Calculated properties

- Y6Mg2AlIn3 [I4mm]: PBEsol bulk modulus 58 GPa
- SrGdZn2Ga2 [P-3m1]: r²SCAN bulk modulus 56 GPa
- Zn5STe4 [Imm2]: PBEsol bulk modulus 54 GPa
- Al2GeS [I-42d]: PET-MAD-S 1.6 (machine-learned potential) bulk modulus 70 GPa
- Sc6Sn2O [Fm-3m]: r²SCAN bulk modulus 86 GPa
- MgSc2B6 [P6/mmm]: PBEsol bulk modulus 184 GPa
- HfTi2C3 [P3m1]: PBEsol bulk modulus 199 GPa
- CoCuPd8 [Cmmm]: PBEsol bulk modulus 201 GPa
- ZnY2Sc [P4/mmm]: HSE06 bulk modulus 52 GPa
- BaCaSn2Te4 [P2/m]: PBEsol bulk modulus 40 GPa
- V2Al3 [C2/m]: PBEsol bulk modulus 136 GPa
- Ag4TeS7 [P1]: PBEsol bulk modulus 32 GPa
- Pt4Ge4Te3S [R3]: PET-MAD-S 1.6 (machine-learned potential) bulk modulus 121 GPa
- LuInSi2O7 [C2]: PET-OMAD-S (machine-learned potential) bulk modulus 142 GPa
- Ta2GeC [P6_3/mmc]: HSE06 bulk modulus 228 GPa
- Sc3Zr [Pmm2]: PET-OMAD-S (machine-learned potential) bulk modulus 58 GPa